Calculated properties

Crystal, Case, Theory, Remark, ¹⁷O quadrupolar coupling constant C_Q [MHz], η (EFG)
amorphous InGaZnO4, "O atom (bonded to 2 In, 1 Ga and 1 Zn; 2.96 Å from the defect) at interstitial H (charge -1; as H on metal; nearest metals Ga at 1.6 Å, In at 2.5 Å, In at 2.8 Å, In at 3.1 Å and Ga at 3.2 Å)", r²SCAN, such values missed their lab check; a learned potential made the glass; usually not the lowest form at this charge, -3.19, 0.25